We ran harmonic transition-state theory on RPBE//rev-vdW-DF2 on the reaction Mo((CH3)3CN)2(N(CH3)2)2* → Mo((CH3)3CN)2(CH3NCH2)(N(CH3)2)* + H* on Mo(110) precovered with 1.7 N(CH3)2 per nm² (1.75 nm² cell) (remark: may be too fast, as any rise to the separated fragments isn't counted) and found that its log10(reaction probability per collision from the gas) at 300 °C, site blocking by the layer ignored is -22.1.

When the reaction Ru(C2H5)Cp(CO)2* → Ru(C2H4)Cp(CO)2* + H* on Ru(0001) precovered with 10.1 O per nm² (1.59 nm² cell) is calculated with harmonic transition-state theory on optB88-vdW//rev-vdW-DF2 (remark: the same calculation in rev-vdW-DF2 missed its lab check on clean surfaces' barriers; any barrier to entering the layer is left out; may be too fast, as any rise to the separated fragments isn't counted), the log10(reaction probability per collision from the gas) at 300 °C, site blocking by the layer ignored is -0.5.